DFT results

RPBE on r²SCAN geometries run on V2N (P-31m), Sb migration by the vacancy mechanism, on V's site, paired with a vacancy of V (remark: not checked against measurements; the host rearranges differently round the pair and the lone vacancy) finished: solute–vacancy binding enthalpy at 0 K (positive when the pair is bound) = 2.04 eV